HSE06 on r²SCAN geometries run on low-density a-InGaZnO₄ (ρ = 4.75 g/cm³), H atom (neighbours Ga at 1.63 Å (which has 3 O), In at 2.15 Å (4 O); nearest O at 2.79 and 2.80 Å) at an O vacancy holding one H (charge +1; as H on metal; the missing O was bonded to 2 In and 1 Ga; nearest metals Ga at 1.8 Å, In at 2.3 Å, In at 2.7 Å, Zn at 3.2 Å and In at 3.5 Å) (remark: such values missed their lab check, which had only other elements; a learned potential made the glass) finished: ²H quadrupole coupling constant C_Q = 0.067 MHz, asymmetry parameter of the nuclear quadrupole interaction = 0.24